Calculated properties

HSE06 ΔSCF on r2SCAN+rVV10 geometries gives a C atom (bonded to O and Co, and to Si of the surface) of intact adsorbed Co(CO)3(NO) on bare Si(100), with buckled dimers (p(2×2)) (coverage 0.85 per nm²) (remark: not checked against measurements; less sure, as electrons probably drifted into a level that the hole pulls down) a core-level C 1s binding-energy shift (relative to C bonded to O and Co in gaseous Co(CO)3(NO)) of -2.80 eV.
r2SCAN ΔSCF on r2SCAN+rVV10 geometries predicts that a C atom (bonded to 3 H and N; one of 4 alike) of intact adsorbed Hf(NEtMe)4 on bare monoclinic-phase ZrO2 (-111) substrate (adsorbed at an areal density of 0.75/nm²) (remark: not checked against measurements) has a core-level C 1s binding-energy shift (relative to C bonded to 3 H and N in gaseous Hf(NEtMe)4) of -0.78 eV, an initial-state part of the C 1s shift (relative to C bonded to 3 H and N in gaseous Hf(NEtMe)4) of 0.41 eV and a final-state (screening) part of the C 1s shift (relative to C bonded to 3 H and N in gaseous Hf(NEtMe)4) of -1.19 eV.
r2SCAN ΔSCF on r2SCAN+rVV10 geometries predicts that a C atom (in C4H10Al; bonded to 2 H, C and Al, and to Mo of the surface) of reacted AlEt3 (split into C4H10Al (on Mo) and C2H5 (on Mo)) on bare Mo(110) (coverage 0.89 per nm²) (remark: not checked against measurements; other products may be lower) has a core-level C 1s binding-energy shift (relative to C bonded to 2 H, C and Al in gaseous AlEt3, after adding the adsorbate-free surface's work function) of -1.11 eV, an initial-state part of the C 1s shift (relative to C bonded to 2 H, C and Al in gaseous AlEt3, after adding the adsorbate-free surface's work function) of 1.77 eV and a final-state (screening) part of the C 1s shift (relative to C bonded to 2 H, C and Al in gaseous AlEt3, after adding the adsorbate-free surface's work function) of -2.88 eV.
HSE06 ΔSCF on r2SCAN+rVV10 geometries predicts that a C atom (bonded to 3 H and Al; one of 3 alike) of intact adsorbed AlMe3 on Si3N4(0001) (β phase, NH2: 6.0 nm⁻², NH: 6.0 nm⁻²) (adsorbed at an areal density of 0.67/nm²) (remark: not checked against measurements) has a core-level C 1s binding-energy shift (relative to C bonded to 3 H and Al in gaseous AlMe3) of -2.55 eV.
r2SCAN ΔSCF on r2SCAN+rVV10 geometries gives a C atom (bonded to H, C and S; one of 2 alike) of intact adsorbed thiophene on hydroxylated (-111) surface of monoclinic HfO2 with 2.3 terminal and 2.3 bridging OH groups per nm² (adsorbed at an areal density of 0.76/nm²) (remark: not checked against measurements) a core-level C 1s binding-energy shift (relative to C bonded to H, C and S in gaseous thiophene) of -0.66 eV, an initial-state part of the C 1s shift (relative to C bonded to H, C and S in gaseous thiophene) of 0.57 eV and a final-state (screening) part of the C 1s shift (relative to C bonded to H, C and S in gaseous thiophene) of -1.23 eV.
PBEsol ΔSCF on r2SCAN+rVV10 geometries predicts that a C atom (in C2H6N; bonded to 3 H and N; one of 2 alike) of the adsorbed product of the step SiMe2(NMe2)2 → SiMe2(NMe2)* + NMe2* on Al2O3(0001) (α phase, clean surface) (adsorbed at an areal density of 0.73/nm²) (remark: not checked against measurements; the product may have lower forms) has a core-level C 1s binding-energy shift (relative to C bonded to 3 H and N in gaseous SiMe2(NMe2)2) of -1.34 eV.
PBEsol ΔSCF on r2SCAN+rVV10 geometries predicts that a C atom (in C5CrO5; bonded to O and Cr, and to 3 Ru of the surface; one of 2 alike) of reacted Cr(CO)6 (split into C5CrO5 (on Ru) and CO (on Ru)) on (2×2)-O/Ru(0001) (0.25 ML, hcp hollow) (adsorbed at an areal density of 0.99/nm²) (remark: not checked against measurements; other products may be lower) has a core-level C 1s binding-energy shift (relative to C bonded to O and Cr in gaseous Cr(CO)6, after adding the adsorbate-free surface's work function) of -2.75 eV.
PBEsol ΔSCF on r2SCAN+rVV10 geometries predicts that a C atom (bonded to 3 F and C) of intact adsorbed CF3COOH on dehydrated a-SiO2 (strained, exposed Si sites, 1.4 free OH nm⁻²) (adsorbed at an areal density of 0.69/nm²) (remark: not checked against measurements; one small patch, and a learned potential made the glass; the surface is metastable, as it has a lower form; at best metastable, as a reacted form is lower; less sure, as electrons probably drifted into a level that the hole pulls down) has a core-level C 1s binding-energy shift (relative to C bonded to 3 F and C in gaseous CF3COOH) of 0.60 eV.